r²SCAN+D3(BJ) gives C7H5P (No. 7) (uniaxial [010] strain of +0.5%) (remark: doubtful) a hole effective mass (harmonic mean over directions) of 2.558 m₀. revTPSS predicts that CuAg3Br8 (No. 166) (at p = 2 GPa) has a volume of 24.2 Å3/atom. DFT-r2SCAN gives GaZn2AlNi3 (No. 12) (-2.4% equibiaxial strain in (010), other strain components zero) a mean NN distance of 2.399 angstrom, a distance from zinc to the closest atom in its first coordination shell of 2.397 angstrom and a d_max from Zn to its first coordination shell of 2.428 angstrom. DFT-PBEsol predicts that Hf4RuAg3 (P4/mmm) has an electronic DOS in a window of about ±0.2 eV centered on the Fermi energy of 0.900 states/eV per atom, a Voigt–Reuss–Hill shear modulus of 29.87 GPa, an aggregate Young's modulus Y (VRH) of 83.80 GPa, a C11 of 170.8 GPa, a C12 of 120.7 GPa and a C13 of 139.0 GPa. DFT-r2SCAN predicts that nickel germanide (No. 12) (+1.5% equibiaxial strain in (001), other strain components zero) has a mean NN distance of 2.424 angstrom, a distance from germanium to the closest atom in its first coordination shell of 2.399 angstrom and a d_max from Ge to its first coordination shell of 2.530 angstrom. DFT-r2SCAN predicts that AgCd2AlSe4 (Cm) has a volume of 26.8 Å3/atom. DFT-r2SCAN gives Pd2FeSe2 (No. 72) (uniaxial [010] strain of -1.6%) an electronic DOS in a window of about ±0.2 eV centered on the Fermi energy of 0.560 states/eV per atom, a spin polarization P close to the Fermi level of 3.77 % and a largest atomic spin magnetic moment of 2.799 μB. MACE-MPA-0 (machine-learned potential) gives RbFeGaF6 (P312) (+1.2% shear strain between [0001] and [1-100]) an energy relative to the unstrained structure of 0.090 meV atom⁻¹ and a shear stress σs of 0.136 GPa. DFT-HSE06 gives Cs2CdSnTeSe3 (P21) a ΔHf of -0.90 eV/atom. DFT-PBEsol predicts that ZrRuFePb (F-43m) (remark: without LO-TO splitting) has a maximum zone-center phonon frequency (no LO-TO splitting) of 207 1/cm. BEEF-vdW gives Sr2SBr2 (No. 166) a hole effective mass (harmonic mean over directions) of 1.347 m₀, a Voigt–Reuss–Hill shear modulus of 8.46 GPa, an aggregate Young's modulus Y (VRH) of 21.77 GPa, a C11 of 45.08 GPa and a C12 of 12.27 GPa. PET-OMat-S (machine-learned potential) gives La2Cu2CSi2 (C2/m) a volume of 18.1 Å3/atom. DFT-r2SCAN gives magnesium silicon nitride (No. 8) a D_calc of 3.147 g/cc, a mean NN distance of 1.796 angstrom, a unit-cell parameter a of 10.12 angstrom, a unit-cell edge length b of 3.016 angstrom, a cell parameter along the c axis of 5.618 angstrom and a conventional unit-cell parameter β of 98.35 °. Measurements on MgSiN2 (Pna21) find a density of 3140 kg/m³, or 3.14 g/cm³ (ceramic, 300 K). DFT-HSE06 gives KLaSeTe (No. 160) a C33 of 42.62 GPa, a C44 of 17.17 GPa, a Voigt-Reuss-Hill Poisson ratio ν_VRH of 0.247, a polycrystalline longitudinal sound velocity of 3.451 km s⁻¹, a transverse acoustic velocity vT in polycrystalline form of 2.000 km s⁻¹ and an elastic-constant Debye temperature TD of 200.6 K. PET-OMat-S (machine-learned potential) gives Pt2Ni3AgAl6 (Amm2) a lowest optical phonon frequency at Γ (imaginary shown as negative) of 54.57 1/cm. r²SCAN0 gives Au2AlBSe4 (I-4) a calculated bandgap energy of 2.26 eV.